1. monoclinic niobium oxide dibromide in C2, #5, neutral vacant Nb site (VNb), Nb-rich: r2SCAN+rVV10 defect formation energy (no ionic relaxation) 9.57 eV, change in total magnetic moment 1 μ_B
2. rhombohedral ordered Ga0.5Al0.5F3(11-20) slab in R-3, #148, top layer 2 F, then F, from the bulk band edges: DFT-HSE06 ionization potential 13.74 eV
3. NaBa4Sb3O12 in Im-3m, K on Ba's site: r2SCAN with HSE06 band edges (remark: further charges may be stable) (−1/0) defect level above the top of the valence band 0.70 eV, (−1/0) defect level below the bottom of the conduction band 2.88 eV
4. aluminum nitride, Va_Al-mediated Ge_Al diffusion, wurtzite, q = -2: RPA+ on HSE06's orbitals (remark: this method missed its lab check) activation energy for migration in the (0 0 1) plane 2.41 eV
5. BaAlGe in P-6m2, (10-11) surface, ending in Ge over Ba: DFT-r2SCAN electron work function 3.21 eV
6. Sr2YAlS5 in Cmc21, (100) surface, ending in Sr2YAlS5 over Sr2YAlS5, from the bulk band edges: DFT-HSE06 EA 2.67 eV
7. orthorhombic Li2CdSnS4 in Pmn2_1, #31, vacant Li site (VLi): r2SCAN with HSE06 band edges (remark: further charges may be stable) ZPL (e⁻ capture at q = 0) 2.04 eV, relaxation energy for electron capture in charge state 0 0.61 eV, average phonon energy for electron capture in charge state 0 28 meV, lower-bound Huang-Rhys factor for capture of an electron by the defect with charge 0 21.5, classical barrier height Eb for radiationless electron capture at defect charge 0 0.85 eV, Eem (radiative e⁻ capture, initial charge 0) 1.43 eV
8. orthorhombic-II hafnium oxide, F atom occupying an O lattice site (FO), site 4c at 0.48 0.25 0.84: DD-RSH-CAM (0/+1) defect level above the top of the valence band 5.65 eV, (0/+1) defect level below the bottom of the conduction band 0.02 eV
9. Ca4BiAsO in I4/mmm, #139, randomly mixed alloy: DFT-HSE06 energy gap Eg from the VBM to the CB valley at k ≈ (0, 0, 0.48) 1.80 eV
10. LaBiCu2O2Se2 in P4mm, La vacancy: DD-RSH-CAM (−1/0) defect level above the top of the valence band 0.01 eV, (−1/0) defect level below the bottom of the conduction band 1.29 eV, (−2/−1) defect level above the top of the valence band 0.04 eV, (−2/−1) defect level below the bottom of the conduction band 1.26 eV, (−3/−2) defect level above the top of the valence band 0.09 eV, (−3/−2) defect level below the bottom of the conduction band 1.21 eV
11. monoclinic lead sesquioxide in P2_1/c, #14: DFT-r2SCAN E_hull 9 meV per atom, cohesive energy 3.93 eV atom⁻¹, ρ_calc 9.82 g/cc, formation enthalpy with spin-orbit coupling -0.989 eV atom⁻¹ [measured: density 10.05 g/cm³ (298 K), formation enthalpy -491.7 kJ/mol (298 K)]
12. CrB-type scandium monosilicide, neutral vacant Si site (VSi), Si-rich: DFT-r2SCAN defect formation energy (no ionic relaxation) 2.69 eV
13. 3R-MoSeS in R3m, F on Se's site, in the growth that favours it most: r2SCAN+rVV10 with HSE06 band edges E_f(q = +1, EF = E_VBM) 0.69 eV, E_f(q = 0, EF = E_VBM) 1.34 eV, E_f(q = -1, EF = E_VBM) 2.51 eV, E_f(q = -2, EF = E_VBM) 4.20 eV, E_f(q = -3, EF = E_VBM) 6.04 eV
14. Ge7Si25 in P1, P on Ge's site, site 1a at 0.87 0.37 0.75, in the growth that favours it most: r2SCAN with HSE06 band edges defect formation energy with EF halfway between the VBM and CBM 0.35 eV
15. hexagonal YMgPd(10-10) slab in P-62m, #189, top layer Y, then Pd: DFT-r2SCAN tensile surface stress τ averaged over in-plane directions 0.6 N/m
16. YScSe3 in C2/m, F on Se's site, site 4i at 0.25 0 0.74: r2SCAN+rVV10 with HSE06 band edges (0/+1) defect level above the top of the valence band 1.43 eV, (0/+1) defect level below the bottom of the conduction band 0.01 eV
17. tetragonal Sc2Mg2CuAu2Zn(001) slab in P-4m2, #115, top layer half a plane of AuZn, then ScMg: DFT-r2SCAN surface energy σ 1.49 J/m²
18. monoclinic silver zinc phosphate in P2_1/c, #14, Cl atom occupying an O lattice site (ClO), site 4e at 0.07 0.12 0.19: r2SCAN with HSE06 band edges (−1/+1) defect level above the top of the valence band 2.70 eV, (−1/+1) defect level below the bottom of the conduction band 0.89 eV
19. hexagonal CaCuAs in P6_3/mmc, #194, vacant Cu site (VCu): DFT-HSE06 (−1/0) defect level above the top of the valence band 0.00 eV, (−1/0) defect level below the bottom of the conduction band 0.52 eV
20. chalcopyrite MgGeSb2, vacant Ge site (VGe), in the growth that favours it most: r2SCAN+rVV10 with HSE06 band edges (remark: further charges may be stable) E_f(q = +1, EF = E_VBM) 2.14 eV, E_f(q = 0, EF = E_VBM) 1.31 eV, E_f(q = -1, EF = E_VBM) 2.26 eV, E_f(q = -2, EF = E_VBM) 2.61 eV, E_f(q = -3, EF = E_VBM) 3.75 eV, E_f(q = -4, EF = E_VBM) 4.97 eV
21. orthorhombic Tm3B5O12 in Pmna, #53, N atom occupying an O lattice site (NO), site 4g at 0.25 0.34 0.25: r2SCAN with HSE06 band edges (remark: further charges may be stable) PL FWHM (300 K, electron capture, initial charge 0) 0.82 eV
22. cubic Hf3InB(111) slab in Pm-3m, #221, top layer half a plane of B, then Hf3In: DFT-r2SCAN electron work function 4.70 eV
23. hexagonal zinc sulfide, Zn self-interstitial (Zn_i): DFT-HSE06 (remark: further charges may be stable) zero-phonon line for hole capture in charge state +1 1.99 eV, relaxation energy for hole capture in charge state +1 0.58 eV, average phonon energy ⟨ħω⟩ for hole trapping at a defect of charge +1 34 meV, lower bound to the Huang-Rhys S factor for hole capture at a centre in charge state +1 17.2, classical barrier for nonradiative hole capture in charge state +1 0.86 eV, peak emission energy Eem for hole capture at charge +1 (if radiative) 1.41 eV
24. monoclinic P2N6H10S in P2_1/c, #14, vacant S site (VS): r2SCAN+rVV10 with HSE06 band edges number of unpaired electrons per defect of charge +2 0.00, number of unpaired electrons per defect of charge +1 1, number of unpaired electrons per defect of charge 0 0.00, number of unpaired electrons per defect of charge -1 1